L12 Zr3Al by EAM (force field) => mixing enthalpy (reference states: Zr and Al, both in space group Fm-3m) 35.99 meV atom⁻¹